First-principles data

| Formula | Symmetry | System | Functional | Electron affinity χ [eV] |
|---|---|---|---|---|
| monoclinic AuLiTe4 (010) surface | P2/c | 13.1 Å slab | PBEsol | 3.73 |